Calculated properties

Formula  Case  Theory  Remark  ¹¹⁵In C_Q [MHz]
InGaZnO4 with an amorphous structure  In atom (bonded to 6 O; 3.88 Å from the defect) at an O vacancy holding two H (charge +2; as one H on metal and a hydroxyl; the missing O was bonded to 1 Ga and 3 Zn; nearest metals Zn at 1.8 Å, Zn at 1.9 Å, Zn at 2.7 Å, Ga at 3.1 Å and In at 3.4 Å)  HSE06 on r2SCAN geometries  such values missed their lab check, which had only other elements; a learned potential made the glass; the sign means little, as η is near 1  168